DFT results

Q: What does r2SCAN+U give for Rb3La2CeO6 (C2/m)?
A: The ΔE to next VB (same spin) is 2.87 eV and the depth of the opposite-spin valence-band top below the VBM is 2.88 eV.

Task: estimate the r²SCAN result for ZnRuSbO6 (P42nm).
Answer: ΔE to next VB (same spin) 0.01 eV

Task: estimate the r2SCAN+U result for CoTiF6 (C2/m).
Answer: ΔE to next VB (same spin) 0.02 eV

Q: What does r²SCAN give for CaAg(SO4)2 (P-1)?
A: The ΔE to next VB (same spin) is 0.45 eV.

Task: estimate the r2SCAN+U+rVV10 result for Cs3PbMn2Br9 (P-3m1).
Answer: ΔE to next VB (same spin) 0.47 eV

Task: estimate the r²SCAN result for Sr6MgRu2O12 (C2/m).
Answer: ΔE to next VB (same spin) 0.00 eV

Task: estimate the r2SCAN+rVV10 result for Eu4BiI5 (C2/m).
Answer: ΔE to next VB (same spin) 0.00 eV

Task: estimate the r2SCAN+U result for BaMnF6 (Fm-3m).
Answer: ΔE to next VB (same spin) 0.00 eV

Task: estimate the r2SCAN+rVV10 result for Na3La3PaS8 (R-3m).
Answer: ΔE to next VB (same spin) 2.39 eV and depth of the opposite-spin valence-band top below the VBM 2.34 eV

Task: estimate the r2SCAN+U result for Ca2MnVO6 (P21/m).
Answer: ΔE to next VB (same spin) 0.00 eV

Task: estimate the r²SCAN result for PdHfF6 (P-31c).
Answer: ΔE to next VB (same spin) 0.00 eV

Q: What does r2SCAN+U give for CoAs2Te2O10 (P-1)?
A: The ΔE to next VB (same spin) is 0.00 eV.

Q: What does r2SCAN+rVV10 give for Sr3GdSb3 (Cc)?
A: The ΔE to next VB (same spin) is 0.01 eV.

Q: What does r2SCAN+U give for LaMoO4 (C2/c)?
A: The ΔE to next VB (same spin) is 0.02 eV.

Q: What does r2SCAN+U+rVV10 give for ZnCoCl4 (C2221)?
A: The ΔE to next VB (same spin) is 0.07 eV.

Q: What does r2SCAN+rVV10 give for NaAg2CeCl8 (P2/m)?
A: The ΔE to next VB (same spin) is 0.13 eV.

Q: What does r²SCAN give for gadolinium oxide fluoride (GdOF) (R-3m)?
A: The ΔE to next VB (same spin) is 0.21 eV.

Task: estimate the r2SCAN+U result for CuMnSbO6 (P42nm).
Answer: ΔE to next VB (same spin) 0.34 eV

Task: estimate the r2SCAN+U result for Sr2TiVO6 (C2/m).
Answer: ΔE to next VB (same spin) 1.36 eV

Q: What does r²SCAN give for Sr2CuRuO6 (C2/m)?
A: The ΔE to next VB (same spin) is 0.05 eV.

Task: estimate the r²SCAN result for LiAgPuS3 (P21/m).
Answer: ΔE to next VB (same spin) 0.02 eV

Q: What does r2SCAN+rVV10 give for Cs2GaTiS4 (Fddd)?
A: The ΔE to next VB (same spin) is 0.00 eV.

Task: estimate the r²SCAN result for Na3Am2(BO3)3 (Amm2).
Answer: ΔE to next VB (same spin) 0.19 eV

Task: estimate the r2SCAN+rVV10 result for CuAlCl5 (C2/c).
Answer: ΔE to next VB (same spin) 0.00 eV

Task: estimate the r²SCAN result for Ba3Sc2NpO9 (P-3m1).
Answer: ΔE to next VB (same spin) 0.24 eV and depth of the opposite-spin valence-band top below the VBM 0.23 eV

Q: What does r2SCAN+U+rVV10 give for Tl2FeCl4 (P21)?
A: The ΔE to next VB (same spin) is 0.77 eV.

Task: estimate the r2SCAN+U result for RbTlCoO3 (P-1).
Answer: ΔE to next VB (same spin) 0.01 eV

Q: What does r²SCAN give for Sr2ErRuO6 (P21/c)?
A: The ΔE to next VB (same spin) is 0.16 eV.

Q: What does r2SCAN+U give for cobalt metagermanate (CoGeO3) (R-3)?
A: The ΔE to next VB (same spin) is 0.00 eV.

Task: estimate the r2SCAN+U result for CoAs2O4 (P42/m).
Answer: ΔE to next VB (same spin) 0.00 eV

Task: estimate the r²SCAN result for Zn4MnS5 (Cm).
Answer: ΔE to next VB (same spin) 0.13 eV

Q: What does r2SCAN+rVV10 give for BaGdAuSe2S (Cmcm)?
A: The ΔE to next VB (same spin) is 0.13 eV.